First-principles data

Within optB88-vdW//rev-vdW-DF2, the CH2CH2OH adsorbate on Ir(111) precovered with ethylcyclopentadienyl at an areal density of 1.9 nm⁻² (simulation cell of 1.61 nm² in the surface plane) (remark: the same calculation in rev-vdW-DF2 missed its lab check on clean surfaces) is found to have a formation energy referenced to gas-phase CH4, H2O and H2 of 1.29 eV.

Within RPBE//rev-vdW-DF2, the reaction CH3CH2I* → C2H5* + I* on Rh(111) precovered with 1.9 (MeCp) per nm² (1.57 nm² cell) (remark: any barrier to entering the layer is left out) is found to have an Ea,app (from the gas-phase reactant) of 0.65 eV.